DFT (r2SCAN) predicts that V12MoSn3 (Pmmm) has a nearest neighbours (V–V) of 2.31 Å, a nearest neighbours (V–Mo) of 2.64 Å and a nearest neighbours (V–Sn) of 2.74 Å.
r²SCAN+rVV10 gives KCdAcCl6 (P-31c) a mean Bader charge (K) of 0.87 e, a mean Bader charge (Cd) of 1.23 e, a mean Bader charge (Ac) of 2.28 e and a mean Bader charge (Cl) of -0.73 e.
r²SCAN+rVV10 predicts that Ga2CrS4 (P-1) has a magnetic moment of 0.00 μB per atom.
r²SCAN shifted to the HSE06 gap predicts that CaPtP2O7 (Imma) has a refractive index at long wavelengths of 1.85, an electronic permittivity of 3.44, a refractive index at 589 nm of 1.90, a birefringence at long wavelengths of 0.156, a birefringence at 589 nm of 0.215 and an onset of direct absorption at 1 per μm of 4.17 eV.